Calculated properties

monoclinic Na3Cu(CO3)(PO4) (P21/m) by r2SCAN shifted to the HSE06 gap → onset of direct absorption at 1 per μm 4.15 eV, theoretical onset above band gap 0.07 eV, onset of direct absorption at 10 per μm 4.58 eV, direct absorption at 589 nm 0.00 per μm, efficiency of an ideal solar cell 0.5 μm thick by direct absorption 0.0 %
Rb2IrCl4F2 (C2/m) by r2SCAN+rVV10 → volume 24.1 Å³ per atom